* silanol-terminated SiO2 (α-cristobalite, (101) face) with 4.9 single ≡Si–OH sites per nm², C atom (in C4H10GaO3; bonded to 2 H, O and C) of the adsorbed product of the step O-GaEt2* + O3 → O-GaEt(CH2CH2-OOOH)* (earlier: GaEt3 binds at O-H and loses Et as C2H6), coverage 0.61 per nm²: PBEsol ΔSCF on r²SCAN+rVV10 geometries (remark: not checked against measurements; the product may have lower forms) ΔE_B(C 1s) relative to C bound to 3 H and C in the free Ga(C2H5)3 molecule 1.26 eV
* hydroxylated α-Al2O3(0001) slab carrying 15.3 bridging OH groups per square nanometer of surface, C atom (bonded to H, 2 C and Mg; one of 3 alike) of intact adsorbed MgCp2, coverage 0.73 per nm²: PBEsol ΔSCF on r²SCAN+rVV10 geometries (remark: not checked against measurements; partly dissociated, with a bond stretched by over 18%) chemical shift of the C 1s binding energy against C with H, 2 C and Mg neighbours in magnesocene vapour -3.14 eV